crystal	symmetry	system	theory	remark	axial hyperfine parameter b of ⁹¹Zr (defined by A∥ = a + 2b) [MHz]
HfZrO4	Pc	substitutional Al on the Hf site (AlHf), polar orthorhombic phase, Hf and Zr in alternate (001) planes, charge +1, spin 1, about C1 symmetry, nucleus: Zr with 7 O at 2.04 to 2.29 Å, 3.8 Å from the atom with the most spin	r2SCAN on HSE06 geometries	a lower, rearranged state exists; the isotropic part lacks core polarization; in a test radical the isotropic part was over 25% off the all-electron value	-0.21
monoclinic ZrO2	-	C interstitial (C_{i}), charge +1, spin 1/2, about C1 symmetry, nucleus: Zr with 7 O at 2.08 to 2.24 Å and 1 C at 2.39 Å, 2.39 Å from the atom with the most spin	PBEsol on HSE06 geometries	this charge is never the stable one; the isotropic part lacks core polarization	-6.30